{"formula": "PF3 adsorbed on silicon-terminated PtSi(011) (lattice axes b < a < c) with a precoverage of 10.1 Si per nm²", "case": "1.58 nm² cell", "xc": "RPBE//rev-vdW-DF2", "remark": "the same calculation in rev-vdW-DF2 missed its lab check on clean surfaces; it binds differently on the clean surface", "change in adsorption energy from the clean surface (positive if weaker) [eV]": -0.06}
{"formula": "HCl-induced Ge–N bond rupture in the oxidized germanium nitride surface model GeF3-NHGe(OH)3 under aqueous conditions", "case": "3 further explicit waters, etchant at 1 mol/L, its parts already together, an alternative to the lowest path found, associative path", "xc": "PBE0-D3(BJ)/SMD//B3LYP-D4", "remark": "this method missed its lab check; rough, as a constrained structure stands in for a saddle", "Gibbs energy barrier at 25 °C (largest rise from the reactants or any minimum reached first) [kJ/mol]": 45.8}